First-principles data

CrNpCl6 (C2/m); r2SCAN+U+rVV10; magnitude of the Cr spin magnetic moment with spin-orbit coupling 2.91 μB; magnitude of the Np spin magnetic moment with spin-orbit coupling 3.39 μB; total spin mag. moment incl. SO coupling 6.88 μB per formula unit
KCr5Te8 (C2/m); r2SCAN+rVV10; magnitude of the Cr spin magnetic moment with spin-orbit coupling 3.20 μB; magnitude of the Te spin magnetic moment with spin-orbit coupling 0.17 μB; total spin mag. moment incl. SO coupling 15.17 μB per formula unit